Cu$_{2}$HgGeS$_{2}$Se$_{2}$ in Fmm2, No. 42, Zn on the Hg site ($\mathrm{Zn_{Hg}}$), 1 in 4 by HSE06 → substitutional energy -1.1 eV
SrZn$_{2}$Al$_{5}$ in Immm, No. 71, Tl on the Al site ($\mathrm{Tl_{Al}}$) (7-fold site), 1 in 20 by HSE06 → substitutional energy 0.5 eV
D022 TaPd$_{3}$, Cd on the Ta site ($\mathrm{Cd_{Ta}}$), 1 in 9 by PBEsol → substitutional energy 0.9 eV
K2MnCl4Br2 in I4/mmm, Re substituting for Mn, 1 in 4 by OFR2 (remark: doubtful: it includes the strain energy of another functional's geometry) → substitutional energy 1.6 eV